Simulation summary

AMSET without the carriers' screening of phonons (r²SCAN's bands fitted to HSE06's, with spin-orbit coupling) predicts that Ba2ZnN2 (space group I4/mmm) (temperature: 600, bands: hse06, carriers: holes, doping: 19) has a mobility of holes at 600 K by AMSET of 4 cm²/(V s), a mobility of holes at 600 K by AMSET along the second-best axis of 5 cm²/(V s), a share of polar phonons in the pure crystal's scattering of holes at 600 K of 97 %, a rate at which polar phonons scatter holes in the pure crystal at 600 K of 442.4 per ps, a mobility with 10¹⁹ holes per cm³ at 600 K by AMSET of 4 cm²/(V s) and a conductivity with 10¹⁹ holes per cm³ at 600 K by AMSET of 6 S/cm.
DFT-r2SCAN gives YZr2N3(001) surface (space group P4/nmm, no. 129) a surface energy of 1.06 J/m².
DFT-HSE06 gives MnIr2Se4 (space group C2/m, no. 12) a calculated least direct gap of 1.16 eV.
a learned potential, harmonic, on a structure that the potential relaxed and DFT didn't gives Nb2O3F3 (space group R-3m, no. 166) a lowest optical phonon at Γ (negative if imaginary) by a learned potential of 45 cm⁻¹, a highest phonon at Γ without the LO shift by a learned potential of 864 cm⁻¹, a lowest phonon among the waves that double the cell (negative if imaginary) by a learned potential of 46 cm⁻¹, a most imaginary phonon (negative, or 0 if there is none) by a learned potential of 0 cm⁻¹, a top of the phonon spectrum by a learned potential of 875 cm⁻¹ and a mean phonon frequency by a learned potential of 321 cm⁻¹.